Computed values

Within HISS, a neutral tellurium-on-scandium antisite ($\mathrm{Te_{Sc}}$) (5-fold site) in Sc$_8$P$_3$Te$_3$S (R$\bar{3}$m, no. 166) (30-atom cell) is found to have a density of states within about 0.4 eV of the Fermi energy of 0.333 states/eV per atom.